Calculations on a (001) slab of ZrCoGe (space group Pnma) (thickness t = 3.6 Å) with DFT (PBEsol) yield a D(E) averaged from about 0.2 eV below to about 0.2 eV above E_F of 0.953 states/eV per atom.
Calculations on a sheet of Zr4Se3Te5 (space group Pm) (2 layers) with MS0 yield a D(E) averaged from about 0.2 eV below to about 0.2 eV above E_F of 0.142 states/eV per atom.